DFT results

Calculations on F at the (10-13)[1-210] symmetric tilt grain boundary of hcp Ru (substitutional at the most open Ru site, one solute per 0.67 nm²) with DFT-r2SCAN (remark: this method missed its lab check) yield an energy of the segregated solute minus that of the solute on a substitutional site in bulk Ru of -0.82 eV.